Computed values

Crystal  System  Method  Remark  Effective CN in cation plane 1, counted from the surface of higher vacuum energy  Effective CN in cation plane 2, counted from the surface of higher vacuum energy  Effective CN in cation plane 3, counted from the surface of higher vacuum energy
free-standing (110) slab of monoclinic (P21/c) ZrO2 with 3 cation layers  nothing adsorbed on either face  r2SCAN+rVV10  not checked against measurements  5.2  6.3  4.4